DFT results

Compound; Symmetry; Functional; V_zz(Sr) [×10²¹ V/m²]; Quadrupole asymmetry parameter for strontium; Magnitude of the Sr quadrupole coupling constant [MHz]; Highest ν_NQR(Sr) [MHz]
SrNi9P5; No. 194; DFT-r2SCAN; -1.03; 0.00; 7.63; 1.27